Calculated properties

When a Cl atom (in Cl3Hf; bonded to Hf; one of 3 alike) of the adsorbed product of the step Si-H* + HfCl4 → Si-HfCl3* + HCl on Si(110), with one H on each top Si atom (coverage 0.80 per nm²) is calculated with r2SCAN+rVV10 (remark: the product may have lower forms), the Cl–Hf bond length is 2.30 Å and the height along the surface normal, measured from the adsorbate-free slab's topmost heavy atom is 3.5 Å.